Formula, System, Theory, Remark, Shortest bond from adsorbate N to surface Hf [Å], Shortest bond from adsorbate Hf to surface O [Å], Largest change in Hf-N bond length on adsorption [Å], Largest change in C-N bond length on adsorption [Å], Largest change in C-H bond length on adsorption [Å]
"Hf(NMe2)4 adsorbed on hydroxylated monoclinic HfO2(-111), with 2.3 terminal OH, 2.3 bridging OH and 2.3 H2O per nm²", "adsorbed as the whole molecule, 0.76 per square nanometre", r²SCAN+rVV10, "at best metastable, as a reacted form is lower in r2SCAN+rVV10; a bond of the surface opens", 2.40, 2.34, 0.191, 0.032, 0.011